First-principles data

We ran TASK on W on Hf's site near the interface of monoclinic HfO2(001) on amorphous SiO2 (1.1 Å into the monoclinic HfO2 from interface 2, at a site bonded to 7 O) (remark: one site in one model; a metastable level in HSE06; includes a wider rearrangement of the stack; the same calculation in HSE06 missed its lab check) and found that its transition level above valence band of monoclinic HfO2 (0/-2) is 4.82 eV.